First-principles data

HSE06 ΔSCF on r2SCAN geometries predicts that an O atom (neighbours Ga at 1.83 Å (which has 4 O), Ga at 1.88 Å (4 O), Zn at 2.07 Å (5 O); 3.77 Å from the defect) at an O vacancy (charge 0; the missing O was bonded to 1 In, 2 Ga and 1 Zn; nearest metals Zn at 1.5 Å, Ga at 1.7 Å, Ga at 2.3 Å, In at 2.4 Å and Ga at 3.7 Å) in amorphous InGaZnO4 of low density (5.53 g/cm³) (remark: not checked against measurements; a learned potential made the glass) has a ΔE$_B$(O 1s) with respect to the pristine-film O average of 0.12 eV.
r2SCAN+rVV10 on rescaled rev-vdW-DF2 geometries predicts that Al in place of one Ti atom 4.2 Å below the TiN(100) surface (remark: the same calculation in rev-vdW-DF2 missed its lab check on pure metals) has an E$_f$(Al_Ti) with respect to solid Al and Ti of 1.64 eV.
PBEsol ΔSCF on HSE06 geometries gives a Si atom (bonded to 4 O at 1.62 to 1.63 Å; 2.4 Å into the amorphous SiO2 from the Si/SiO2 interface at the channel's lower face) in a stack of ZrO2/SiO2 on Si(001) (remark: atoms' shifts narrowly missed their lab check; one small model of the interface; the frozen core made Si's shifts 12% too large in test molecules; includes this model's interface dipole) a Si 2p core-electron binding energy shift (ΔCEBE), with the average inside the silicon set to zero of 3.56 eV, an initial-state contribution to the Si 2p core-level shift relative to the mean line inside the Si of 1.60 eV and a screening contribution to the Si 2p binding energy shift relative to the average in the interior of the Si layer of 1.96 eV.
r2SCAN+rVV10 gives a C atom (in CH3; bonded to 3 H, and to Al of the surface) of reacted SiHMe3 (split into C2H7Si (on Al and O) and CH3 (on Al)) on bare α-Al$_2$O$_3$ (0001) substrate (θ = 0.73 nm⁻²) (remark: other products may be lower) a minimum C–H bond length of 1.09 Å, a maximum bond distance r$_{max}$(C–H) of 1.10 Å, a bond length between adsorbate C and surface Al of 1.97 Å and a height h above the top non-H atom of the adsorbate-free slab of 2.6 Å.
PBE0-D3(BJ)//ωB97X-D3(BJ) gives the gas-phase dissociative ionization e⁻ + CuCl(PMe3) → CuCl⁺ + PMe3 + 2 e⁻ (remark: not checked against measurements) a thermodynamic threshold (T = 0 K) of 12.29 eV.
HSE06 predicts that Au on Hf's site in monoclinic HfO2 (space group P21/c) (in its lowest form at each charge) (remark: the supercell may bias an open shell's anisotropy; not checked against measurements) has an E$_f$(strained) − E$_f$(unstrained) for q = +2 at E$_F$ = E$_{VBM}$, hydrostatic ΔV/V$_0$ = -1.5% of -4 meV, an E$_f$(strained) − E$_f$(unstrained) for q = +2 at E$_F$ = E$_{VBM}$, hydrostatic ΔV/V$_0$ = +1.5% of -40 meV, a ΔE$_{form}$ (-2% biaxial strain, (001) plane, q = +2, E$_F$ at VBM) of -283 meV, a ΔE$_{form}$ (+2% biaxial strain, (001) plane, q = +2, E$_F$ at VBM) of 77 meV, a change in defect formation energy at -1% strain under uniaxial stress along [100], charge state +2, Fermi level at the VBM of -67 meV and a change in defect formation energy at +1% strain under uniaxial stress along [100], charge state +2, Fermi level at the VBM of 56 meV.
r2SCAN on HSE06 geometries predicts that the point defect Vac$_{Zn}$ in wurtzite OZn (charge 0, spin 1, about Cs symmetry, nucleus: Zn with 4 O at 1.94 to 2.00 Å, 2.0 Å from the atom with the most spin, mean of 2 alike, the lower in isotropic coupling's size of 2 such) (remark: the isotropic part lacks core polarization) has an isotropic hyperfine coupling constant of ⁶⁷Zn of -9.35 MHz and a ⁶⁷Zn anisotropic hyperfine constant b (A∥ = a + 2b) of -0.92 MHz.
r2SCAN+rVV10//rev-vdW-DF2 predicts that the reaction Mo(N(CH3)2)* + H* → Mo* + HN(CH3)2* on Mo(111) (remark: this method puts whole depositions too far uphill) has a reaction energy with each species adsorbed separately of 0.97 eV.